Simulation summary

When the reaction SiMe3(NMe2) → SiMe3* + NMe2* (opening one of the surface's Si-O bonds; SiMe3(NMe2) = (dimethylamino)trimethylsilane) on OCH<sub>3</sub>-terminated α-cristobalite SiO<sub>2</sub>(101) (4.9 OCH<sub>3</sub>/nm²) (1.63 nm² supercell) is calculated with r2SCAN+rVV10, the Si–O separation at the saddle point for the bond that forms is 1.75 angstrom, the N–Si separation at the saddle point for the bond that forms is 1.79 angstrom, the d<sub>TS</sub>(Si–N) of the bond cleaved in the reaction is 2.43 angstrom, the d<sub>TS</sub>(O–Si) of the bond cleaved in the reaction is 2.70 angstrom and the lower bound on the magnitude of the imaginary vibrational frequency at the transition state is 106 cm^-1.